Formula; Symmetry; System; Method; Result
4H-SiC; P63mc; O on C's site next to P on Si's site, 4H polytype, charge +1, Cs symmetry; r2SCAN; "mean O–Si distance (defect O to 3 Si neighbours) 1.808 angstrom; mean P–C distance (defect P to 3 C neighbours) 1.848 angstrom; total spin magnetic moment 0 Bohr magnetons"
β-Si3N4; -; oxygen substituting for nitrogen, C_3h geometry, charge q = +1; HSE06 at r2SCAN's lattice; mean O–Si distance (defect O to 3 Si neighbours) 1.799 angstrom